Computed values

## hexagonal ZnO [P6₃mc], F on O's site at the inversion domain boundary of the type IDB* on (10-10), charge state +1
DFT (r2SCAN) results
remark: not checked against measurements
segregation energy at the site closest to the fault plane (negative = bound): -0.152 eV